Within r2SCAN molecular dynamics, the recoil ejection of HfCl from the surface of Cl-substituted a-HfO₂ that started with 6.7 OH per nm², with 0.8 Cl per nm² replacing OH (surface-normal impulse toward the vacuum on all of HfCl, linked to the slab by 6 Hf–O bonds, its Hf located 2.19 Å below the uppermost atom, 1.19 nm² cell at 0 K) (remark: not checked against measurements; it probably comes clear as an ion, and the cost of making it neutral is counted; may be off, as the trajectory didn't conserve energy well; a learned potential made the glass) is found to have a kinetic energy left in the outward centre-of-mass motion of HfCl(OH)₄ once free of the surface, estimated for a recoil of 14.72 eV of 0.10 eV.